{"compound": "rhombohedral ordered Al0.5Ga0.5N", "space_group": "R-3m", "system": "(10-10) face, 4.3 Å slab", "method": "PET-OMAD-S+D3(BJ) (machine-learned potential)", "E_surf [J/m^2]": 3.5}
{"compound": "rhombohedral ordered Hg0.5Cd0.5S0.5Te0.5", "space_group": "R3m", "system": "(11-20) face, 4.4 Å slab", "method": "PET-OMat-S (machine-learned potential)", "E_surf [J/m^2]": 0.1}
{"compound": "alpha-LiSiNO", "system": "(100) face, 10.4 Å slab", "method": "rev-vdW-DF2", "remark": "doubtful: it includes the strain energy of another functional's geometry", "E_surf [J/m^2]": 1.8}
{"compound": "Mn2PtNi", "space_group": "Pmmm", "system": "(110) surface, 6.2 Å film", "method": "LDA", "remark": "doubtful", "E_surf [J/m^2]": 2.7}